Computed values

At the LAK with a full core hole on r2SCAN geometries level, an O atom (neighbours Ga at 1.88 Å (which has 5 O), Zn at 2.08 Å (4 O), In at 2.12 Å (5 O), Zn at 2.44 Å (5 O)) in InGaZnO4 in the amorphous phase (sample 7, generated by quenching, no defect introduced, smeared by 1 eV, energy axis anchored to the peak position measured for ZnO) (remark: such values missed their lab check; a learned potential made the glass) shows an O K-edge XANES onset energy at σ = 0.25 Mb of 531.73 eV, an O K-edge XAS centroid (528–548 eV) of 538.37 eV, an energy of the 1st of 2 peaks in the oxygen K-edge X-ray absorption spectrum of 534.2 eV and a hν at the 2nd of 2 O K-edge absorption maxima of 537.9 eV.